Calculated properties

r2SCAN run on Ba2PdZn3 (space group Fmmm) finished: absorptive part of the interband relative permittivity at 3 eV = 5.2, absorptive part of the interband relative permittivity at 5 eV = 2.9
r2SCAN run on Hf5Mn4Ag (space group P4/mmm) finished: saturation magnetization = 0.34 T, spin polarization at the Fermi level = -33 %
r2SCAN run on Ru5Pt (space group Amm2) finished: formation energy per atom = 0.01 eV/atom
HSE06 run on LiCaBr3 (space group P21/m) finished: calculated bandgap energy = 5.97 eV
r2SCAN run on Ca13In6F43 (space group R3) finished: number of 5s electrons per indium atom in filled states = 0.5, normalized first moment of the occupied In 5s projected density of states about EF = -8.84 eV, number of 5p electrons per indium atom in filled states = 0.5, normalized first moment of the occupied In 5p projected density of states about EF = -8.45 eV, number of 2p electrons per fluorine atom in filled states = 5.7, normalized first moment of the occupied F 2p projected density of states about EF = -7.19 eV
r2SCAN run on Hf3PdPt2In2Al (space group Amm2) finished: total DOS at the Fermi energy calculated with SOC = 0.23 per eV per atom
r2SCAN run on Ag5Au (space group Cmmm) finished: partial DOS of Ag 4d states at EF per eV and Ag atom = 0.038, partial DOS of Au 5d states at EF per eV and Au atom = 0.059
r2SCAN+rVV10 run on Sr2GaSbAs (space group P21/m) finished: average Bader volume of Sr = 21.4 Å³, average Bader volume of Ga = 25.0 Å³, average Bader volume of Sb = 48.7 Å³, average Bader volume of As = 38.0 Å³
r2SCAN run on Zr3Cu2Al4 (space group C2/m) finished: average interband dielectric loss factor ε″ over the 800–2500 nm band = 27
r2SCAN run on Ti5VPt2 (space group P-4m2) finished: max. atomic-sphere spin moment ms = 1.24 μ_B, min E(other magnetic orders) − min E(altermagnetic orders) = -16 meV per magnetic atom
r2SCAN+rVV10 run on ScTeS (space group Cmcm) finished: average Bader volume of Sc = 10.9 Å³, average Bader volume of Te = 35.3 Å³, average Bader volume of S = 28.6 Å³
r2SCAN+rVV10 run on KCuInCl6 (space group C2) finished: electron density-of-states effective mass = 5.3 m0, effective density of states in the conduction band at room temperature = 3e+20 cm⁻³, E(next same-spin CB) − E(lowest CB) = 2.66 eV, energy of the opposite-spin conduction band minimum above the CBM = 2.48 eV, hole mass = 10 m0, density of states effective mass of holes = 7.3 m0
r2SCAN run on CaPdGa2Al4 (space group P4/mmm) finished: partial DOS of Ca 3d states at EF per eV and Ca atom = 0.25, partial DOS of Pd 4d states at EF per eV and Pd atom = 0.067, partial DOS of Ga 4s states at EF per eV and Ga atom = 0.023, partial DOS of Ga 4p states at EF per eV and Ga atom = 0.27, partial DOS of Al 3p states at EF per eV and Al atom = 0.26
r2SCAN run on LaRu2Ga2C (space group P4/mmm) finished: number of 4s electrons per gallium atom in filled states = 1.1, normalized first moment of the occupied Ga 4s projected density of states about EF = -7.31 eV, number of 4p electrons per gallium atom in filled states = 2.0, normalized first moment of the occupied Ga 4p projected density of states about EF = -3.27 eV, number of 2p electrons per carbon atom in filled states = 3.0, normalized first moment of the occupied C 2p projected density of states about EF = -5.01 eV
r2SCAN run on Sc4Pt5 (space group P63/mcm) finished: resistivity–mean free path product along the worst axis = 19.9 ×10⁻¹⁶ Ω m²
r2SCAN run on Sc4Ir2Ag (space group R-3m) finished: absorptive part of the interband relative permittivity at 3 eV = 12, absorptive part of the interband relative permittivity at 5 eV = 9.8